First-principles data

ε-TiO, ε_biax = +4.5% in the (0001) plane; HSE12; computed bandgap energy: 0.00 eV
Ag3Ru3MoTa (space group P-6m2, No. 187), constrained to the TaMoRu3Pt3 lattice; HSE06; density of states N(E) averaged over approximately EF ± 0.2 eV: 0.587 states/eV per atom
Al4RhTi (space group Cmmm, No. 65); HSE06; density of states N(E) averaged over approximately EF ± 0.2 eV: 0.371 states/eV per atom
VAlSr2O6 (space group Fm-3m, No. 225); PBEsol (remark: doubtful); electron band mass: 1.18 m0
Y2La2Ge2O (space group I4/mmm, No. 139); HISS (remark: doubtful: the average over energy may be far from the value at the Fermi level itself, and can even change the other way); density of states N(E) averaged over approximately EF ± 0.2 eV: 0.740 states/eV per atom
SnCd2O4 (space group Pbam, No. 55); PBEsol (remark: without LO-TO splitting); highest-frequency Γ mode without LO–TO splitting: 587 cm⁻¹
AlInP2 (space group P-4m2, No. 115), pressurized to 1.5 GPa; HSE06; lowest Γ-point phonon frequency excluding acoustic modes (imaginary reported as negative): 64.02 cm⁻¹
Ga7P5As2 (space group R3m, No. 160); LDA; electron band mass: 0.18 m0
wurtzite MgSe (space group P63mc), +0.75% uniaxial strain along [11-20]; PBEsol; computed lowest direct bandgap: 2.491 eV [measured: unstrained MgSe (zinc blende, F-43m): band gap 4.05 eV (300 K)]
Cd4Sr (space group I4/mmm, No. 139), constrained to the SrIn4 lattice; r2SCAN; computed bandgap energy: 0.00 eV
cubic K2CsSb, -3% biaxial strain parallel to (001), zero out-of-plane strain; BEEF-vdW; strain energy: 7.273 meV per atom; mean in-plane stress σ∥ (positive = tensile): -0.925 GPa
Sn3Si4C3 (space group R3m, No. 160), +3% biaxial strain parallel to (0001), zero out-of-plane strain; PET-OMat-S (machine-learned potential) (remark: without LO-TO splitting); highest-frequency Γ mode without LO–TO splitting: 763 cm⁻¹
Mg2InNbO6 (space group R3); HSE06; computed bandgap energy: 4.97 eV
NbTe (space group P-6m2, No. 187); HSE06; ΔHf: -0.25 eV/atom
Y2AuCu (space group P4/mmm); PET-MAD-S 1.6 (machine-learned potential); average volume per atom: 22.1 Å3/atom
Rh3InBa2O8 (space group R3m, No. 160); PBEsol (remark: doubtful); average ε∞: 6.448; polarization-averaged long-wavelength refractive index: 2.539
PbGe3 (space group C2/m); PBEsol; density of states N(E) averaged over approximately EF ± 0.4 eV: 0.170 states/eV per atom; arithmetic mean of the Voigt and Reuss shear moduli: 25.88 GPa; Hill-averaged Young's modulus: 66.41 GPa; highest zone-center phonon frequency of the computed cell: 263.6 cm⁻¹; ν (Hill average): 0.283; longitudinal wave velocity of the polycrystalline aggregate: 3.618 km s⁻¹
AgCoTi (space group I4mm, No. 107); PET-OMat-S (machine-learned potential) (remark: without LO-TO splitting); highest-frequency Γ mode without LO–TO splitting: 246 cm⁻¹
Hg2CdTeSSe (space group P21, No. 4); HSE06; computed bandgap energy: 0.63 eV
PdMg5 (space group P4/mmm, No. 123); PBEsol; ΔHf: -0.24 eV/atom
In4NP2As (space group P-4m2); GFN1-xTB (tight binding); arithmetic mean of the Voigt and Reuss shear moduli: 20.35 GPa; Hill-averaged Young's modulus: 55.21 GPa; C11: 99.14 GPa; C12: 41.22 GPa; C13: 51.99 GPa; C33: 88.35 GPa
Ba4Si3GeO12 (space group P1, No. 1); PBEsol; static dielectric constant κ: 13.0
Pd3RuSi8 (space group Pm-3m); MS-B86bl; ΔHf: -0.24 eV/atom
GaRu2Sc3 (space group P4/mmm, No. 123); PBEsol; ΔHf: -0.63 eV/atom